Computed values

r²SCAN predicts that a (310)-oriented surface of AlSi31 (space group I-43m, cubic) has a surface formation energy of 1.6 J m-2.
r²SCAN predicts that a (110)-oriented surface of Mg26CoO27 (space group Fm-3m, cubic) has a surface formation energy of 1.1 J m-2.
r²SCAN predicts that a carbon-on-nitrogen substitution in Zr2ON2 (space group C2/m, monoclinic) has an acceptor emission bandwidth at RT of 0.46 eV.
r²SCAN+rVV10 gives CeOs2B2 (space group Fddd) (remark: the magnetic order is undecided) a max. atomic moment of 0.46 μB, a saturation magnetization of 0.06 T, a magnitude of the spin polarisation P at the Fermi energy of 65 % and an energy of the lowest non-ferromagnetic order relative to the ferromagnetic state of 3 meV per magnetic atom.
r²SCAN predicts that a (001)-oriented surface of YMg2Ge2 (space group P4/mmm, tetragonal) has a surface formation energy of 1.0 J m-2.
r²SCAN gives BaCa15S16 (space group Im-3m) a magnetic moment of 0.0 μB per atom.
r²SCAN+rVV10 gives a (110)-oriented surface of inverse perovskite Ba3PbO an electron work function of 1.8 eV.
r²SCAN+rVV10 predicts that Ba2CuO2Br (space group R-3m, rhombohedral) has a calculated density of 4.85 g/cm³, a signed distance to the hull of all other phases (positive above) of -6 meV atom⁻¹ and a cohesive energy of the solid of 4.90 eV atom⁻¹.
DD-RSH-CAM gives ordered In0.0625Ga0.9375N (space group P3m1, trigonal) (against: water) a computed band gap energy Eg from DD-RSH-CAM of 3.38 eV.
an optimally tuned hybrid with spin-orbit coupling gives beta-Ga2O3 (space group C2/m) a computed bandgap of 5.1 eV. In experiments on it, the band gap is 4.9 eV (monoclinic).
the study of a defect (r²SCAN, against HSE06's band edges) predicts that a nitrogen interstitial in zinc blende InP (space group F-43m, cubic) has a defect formation energy at mid-gap under the most favorable growth conditions of 3.47 eV.
HSE06 gives Na7Lu8PtS16 (space group P1, triclinic) an atomic volume of 22 Å^3/atom.
r²SCAN predicts that the (111) surface of LiSc2Re (space group Fm-3m) has a surface formation energy of 1.3 J m-2.
PBEsol predicts that Na7Lu8PdS16 (space group R3m, rhombohedral) has a compression modulus of 45 GPa.
r²SCAN predicts that ordered ZnSe0.0625S0.9375 (space group I-43m, cubic) has a computed bandgap of 2.6 eV.
r²SCAN+rVV10 gives HfCu2Zn (space group Fm-3m) an elastic shear modulus of 53 GPa and an elastic modulus of 143 GPa.